DFT results

compound; space group; system; functional; cleavage energy [J m-2]
Se6 Sn2 Ti1; C2/m, No. 12; ultrathin sheet, layer number N = 1; r2SCAN+D3(BJ); 0.31
Br1 I1 Nb1 Se2; P-1, No. 2; ultrathin sheet, layer count 2; r2SCAN+rVV10; 0.26